Calculated properties

LAK on r²SCAN geometries predicts that a Zn atom (neighbours O at 1.92, 1.92, 2.02 and 2.32 Å; nearest metal Ga at 2.87 Å; 2.09 Å from the defect) at an O vacancy (charge +1; the missing O was bonded to 4 Zn; nearest metals Zn at 1.7 Å, Zn at 2.1 Å, Zn at 2.1 Å, Zn at 2.6 Å and Zn at 3.2 Å) in amorphous Ga-Zn-O with Ga:Zn = 1:2 (remark: not checked against measurements; a learned potential made the glass; the isotropic part lacks core polarization; this form is never the stable one in HSE06) has an isotropic ⁶⁷Zn hyperfine coupling of 2.9 MHz, a principal ⁶⁷Zn hyperfine value (smallest in size) of 2.5 MHz, a principal ⁶⁷Zn hyperfine value (middle in size) of -3.0 MHz and a principal ⁶⁷Zn hyperfine value (largest in size) of 9.2 MHz.
DFT (r2SCAN) gives a Zn atom (neighbours O at 1.87, 2.02, 2.08 and 2.20 Å; H at 1.69 Å; nearest metal In at 2.90 Å; 1.69 Å from the defect) at interstitial H (charge 0; as H on metal; nearest metals Zn at 1.7 Å, In at 2.4 Å, Zn at 2.7 Å, Zn at 3.0 Å and Zn at 3.8 Å) in a-InGaZnO₄ at a low density of 5.53 g/cm³ (remark: a learned potential made the glass; the structure isn't a minimum in HSE06; the isotropic part lacks core polarization; this form is never the stable one in HSE06) an isotropic ⁶⁷Zn hyperfine coupling of -63.9 MHz, a principal ⁶⁷Zn hyperfine value (smallest in size) of -39.4 MHz, a principal ⁶⁷Zn hyperfine value (middle in size) of -66.8 MHz and a principal ⁶⁷Zn hyperfine value (largest in size) of -85.6 MHz.
HSE06 on r²SCAN geometries gives a Zn atom (neighbours O at 2.03, 2.05, 2.06 and 2.08 Å; H at 1.82 Å; nearest metal Zn at 2.97 Å; 1.82 Å from the defect) at interstitial H (charge 0; as H on metal; nearest metals Zn at 1.8 Å, Zn at 1.8 Å, Zn at 2.9 Å, Zn at 3.1 Å and In at 3.6 Å) in amorphous In-Zn-O with In:Zn = 1:1 (remark: a learned potential made the glass; the isotropic part lacks core polarization; this form is never the stable one in HSE06) an isotropic ⁶⁷Zn hyperfine coupling of -46.7 MHz, a principal ⁶⁷Zn hyperfine value (smallest in size) of -34.7 MHz, a principal ⁶⁷Zn hyperfine value (middle in size) of -46.2 MHz and a principal ⁶⁷Zn hyperfine value (largest in size) of -59.1 MHz.
LAK on r²SCAN geometries gives a Zn atom (neighbours O at 1.87, 2.00, 2.12, 2.18 and 2.33 Å; nearest metal Zn at 2.88 Å; 2.84 Å from the defect) at interstitial H (charge 0; as H on metal; nearest metals Zn at 1.7 Å, Zn at 1.7 Å, Ga at 2.8 Å, Zn at 2.8 Å and Zn at 3.1 Å) in amorphous In-Ga-Zn oxide (In:Ga:Zn = 1:3:6) (remark: a learned potential made the glass; the structure isn't a minimum in HSE06; the isotropic part lacks core polarization; this form is never the stable one in HSE06) an isotropic ⁶⁷Zn hyperfine coupling of -6.8 MHz, a principal ⁶⁷Zn hyperfine value (smallest in size) of -5.9 MHz, a principal ⁶⁷Zn hyperfine value (middle in size) of -6.9 MHz and a principal ⁶⁷Zn hyperfine value (largest in size) of -7.4 MHz.
DFT (r2SCAN) gives a Zn atom (neighbours O at 1.94, 1.95, 1.98 and 2.02 Å; nearest metal Zn at 2.90 Å; 4.73 Å from the defect) at an O vacancy holding one H (charge 0; as H on metal; the missing O was bonded to 1 Ga and 3 Zn; nearest metals Ga at 1.6 Å, Zn at 2.0 Å, Zn at 2.1 Å, Zn at 2.8 Å and Ga at 3.2 Å) in amorphous Ga-Zn oxide (Ga:Zn = 1:5) (remark: not checked against measurements; a learned potential made the glass; the isotropic part lacks core polarization; this form is never the stable one in HSE06) an isotropic ⁶⁷Zn hyperfine coupling of 8.8 MHz, a principal ⁶⁷Zn hyperfine value (smallest in size) of 8.2 MHz, a principal ⁶⁷Zn hyperfine value (middle in size) of 8.4 MHz and a principal ⁶⁷Zn hyperfine value (largest in size) of 9.7 MHz.
DFT (r2SCAN) gives a Zn atom (neighbours O at 1.89, 1.94 and 1.97 Å; H at 1.75 and 1.83 Å; nearest metal Ga at 2.73 Å; 1.75 Å from the defect) at an O vacancy holding two H (charge +1; as two H on metals; the missing O was bonded to 2 Ga and 1 Zn; nearest metals Zn at 1.8 Å, Ga at 1.9 Å, Ga at 2.2 Å, Ga at 3.0 Å and Ga at 3.3 Å) in amorphous Ga-Zn-O with Ga:Zn = 2:1 (remark: a learned potential made the glass; the structure isn't a minimum in HSE06; the isotropic part lacks core polarization; this form is never the stable one in HSE06) an isotropic ⁶⁷Zn hyperfine coupling of -42.7 MHz, a principal ⁶⁷Zn hyperfine value (smallest in size) of -28.1 MHz, a principal ⁶⁷Zn hyperfine value (middle in size) of -46.1 MHz and a principal ⁶⁷Zn hyperfine value (largest in size) of -53.8 MHz.
LAK on r²SCAN geometries gives a Zn atom (neighbours O at 1.87, 1.88 and 2.06 Å; nearest metal In at 2.81 Å; 2.02 Å from the defect) at an O vacancy (charge +1; the missing O was bonded to 3 In and 1 Zn; nearest metals In at 2.0 Å, Zn at 2.0 Å, In at 2.4 Å, In at 2.8 Å and Zn at 3.7 Å) in amorphous In-Ga-Zn oxide (In:Ga:Zn = 1:1:2) (remark: not checked against measurements; a learned potential made the glass; the isotropic part lacks core polarization; this form is never the stable one in HSE06) an isotropic ⁶⁷Zn hyperfine coupling of 88.0 MHz, a principal ⁶⁷Zn hyperfine value (smallest in size) of 77.0 MHz, a principal ⁶⁷Zn hyperfine value (middle in size) of 81.0 MHz and a principal ⁶⁷Zn hyperfine value (largest in size) of 105 MHz.
LAK on r²SCAN geometries gives a Zn atom (neighbours O at 1.96, 1.96, 1.98 and 2.10 Å; H at 1.79 Å; nearest metal Zn at 2.96 Å; 1.79 Å from the defect) at interstitial H (charge 0; as H on metal; nearest metals Zn at 1.8 Å, Ga at 1.9 Å, Ga at 2.8 Å, Ga at 2.8 Å and Zn at 3.1 Å) in amorphous In-Ga-Zn-O (In:Ga:Zn = 1:3:2) (remark: a learned potential made the glass; the isotropic part lacks core polarization; this form is never the stable one in HSE06) an isotropic ⁶⁷Zn hyperfine coupling of -48.9 MHz, a principal ⁶⁷Zn hyperfine value (smallest in size) of -39.1 MHz, a principal ⁶⁷Zn hyperfine value (middle in size) of -42.8 MHz and a principal ⁶⁷Zn hyperfine value (largest in size) of -64.9 MHz.